DFT results

Q: What does RPBE//rev-vdW-DF2 give for atomic Br adsorbed on N-terminated ε-TaN(10-11) (remark: the same calculation in rev-vdW-DF2 missed its lab check on binding energies)?
A: The adsorption Gibbs free energy ΔG_ads(T, p) at T = 200 °C and p = 10 Pa, harmonic approximation is -2.76 eV, the adsorption Gibbs free energy ΔG_ads(T, p) at T = 300 °C and p = 10 Pa, harmonic approximation is -2.56 eV and the adsorption Gibbs free energy ΔG_ads(T, p) at T = 400 °C and p = 10 Pa, harmonic approximation is -2.36 eV.

Task: estimate the optB88-vdW//rev-vdW-DF2 result for cyclo[CH2CH2CH2CHCH] adsorbed on Si/Ti-terminated C54-TiSi2(131) (axes a < b < c) (remark: the same calculation in rev-vdW-DF2 missed its lab check on binding energies).
Answer: adsorption Gibbs free energy ΔG_ads(T, p) at T = 200 °C and p = 10 Pa, harmonic approximation 0.12 eV, adsorption Gibbs free energy ΔG_ads(T, p) at T = 300 °C and p = 10 Pa, harmonic approximation 0.41 eV and adsorption Gibbs free energy ΔG_ads(T, p) at T = 400 °C and p = 10 Pa, harmonic approximation 0.69 eV